Calculated properties

We ran HSE06 on r2SCAN geometries on a Zn atom (bonded to 4 O; 3.09 Å from the defect) at an O vacancy holding one H (charge -1; as H on metal; the missing O was bonded to 2 Ga and 1 Zn; nearest metals Ga at 1.8 Å, Zn at 2.0 Å, Ga at 2.8 Å, Zn at 3.1 Å and Zn at 3.6 Å) in InGaZnO4 (amorphous, low density, 5.24 g/cm³) (remark: such values missed their lab check; a learned potential made the glass; it may ionize in a larger cell; metals trap two of the electrons, and in HSE06 such forms are almost never as stable as charge +1) and found that its ⁶⁷Zn quadrupolar coupling constant C_Q is 38.6 MHz.